## VS2 (P-3m1), sheet, 1 layer
DFT-PBE results
remark: doubtful: it includes the strain energy of another functional's geometry
enthalpy of formation: -0.87 eV atom⁻¹

## InGaSbP (I212121)
PET-MAD-S 1.6 (machine-learned potential) results
enthalpy of formation: -0.28 eV atom⁻¹

## CaBe2Ge2-type LaIr2Si2
DFT (LDA) results
remark: doubtful: it includes the strain energy of another functional's geometry
enthalpy of formation: -1.02 eV atom⁻¹

## Cd2Zn4S3Te2Se (Cm)
PBEsol+D3(BJ) results
remark: doubtful: it includes the strain energy of another functional's geometry
enthalpy of formation: -0.51 eV atom⁻¹

## tin silicide SnSi3 (R3m)
DFT (LDA) results
remark: doubtful: it includes the strain energy of another functional's geometry
enthalpy of formation: 0.15 eV atom⁻¹

## Co-Cu-Sn compound CoCuSn2 (P-3m1)
DFT-PBE results
remark: doubtful: it includes the strain energy of another functional's geometry
enthalpy of formation: -0.01 eV atom⁻¹

## yttrium manganese tin germanide YMn6Sn2Ge4 (P-6m2)
DFT-PBE results
enthalpy of formation: -0.20 eV atom⁻¹

## B4N2AsP (R3m)
DFT-PBE results
enthalpy of formation: -0.04 eV atom⁻¹

## Hg7S2Te5 (Cm)
DFT-r2SCAN results
remark: doubtful
enthalpy of formation: -0.18 eV atom⁻¹

## Fe2SeTe (Pmmn)
DFT-PBEsol results
enthalpy of formation: -0.05 eV atom⁻¹

## GeSiO4 (C222_1)
PW91 results
remark: doubtful: it includes the strain energy of another functional's geometry
enthalpy of formation: -2.16 eV atom⁻¹

## copper silver oxide CuAg3O2 (R-3m)
DFT-r2SCAN results
enthalpy of formation: -0.26 eV atom⁻¹

## Ge9SnSi2 (Cm)
DFT-r2SCAN results
enthalpy of formation: 0.05 eV atom⁻¹

## SnGe2Se3 (P3m1)
DFT-PBEsol results
enthalpy of formation: -0.31 eV atom⁻¹

## CoNiSi2 (Pmn21)
PET-OMat-S (machine-learned potential) results
enthalpy of formation: -0.51 eV atom⁻¹

## hafnium tantalum oxide HfTa3O8 (Pmmm)
DFT-PBE results
remark: doubtful: it includes the strain energy of another functional's geometry
enthalpy of formation: -2.78 eV atom⁻¹

## NaBiS2 (sodium bismuth sulfide) (R-3m)
MACE-MPA-0+D3(BJ) (machine-learned potential) results
enthalpy of formation: -0.90 eV atom⁻¹

## Li-Lu-Pt compound LiLu2Pt (Fm-3m)
DFT-r2SCAN results
enthalpy of formation: -0.78 eV atom⁻¹

## hafnium zirconium silicide HfZrSi2 (Pmc2_1)
SevenNet-0 (machine-learned potential) results
enthalpy of formation: -0.89 eV atom⁻¹

## lanthanum titanium silicide LaTi3Si4 (Pm)
PET-OMAD-S (machine-learned potential) results
enthalpy of formation: -0.62 eV atom⁻¹

## Sn2SSe3 (Pc), 2D slab, 1L nanosheet
DFT (LDA) results
remark: doubtful: it includes the strain energy of another functional's geometry
enthalpy of formation: -0.32 eV atom⁻¹

## hafnium zirconium titanium sulfide HfZr2TiS8 (C222)
DFT-PBE results
remark: doubtful: it includes the strain energy of another functional's geometry
enthalpy of formation: -1.37 eV atom⁻¹

## Zr3TaC4 (Pm-3m)
PET-OMAD-S (machine-learned potential) results
enthalpy of formation: -0.91 eV atom⁻¹

## Zr2TiPtSi4 (Pm)
DFT-PBEsol results
remark: doubtful: it includes the strain energy of another functional's geometry
enthalpy of formation: -0.76 eV atom⁻¹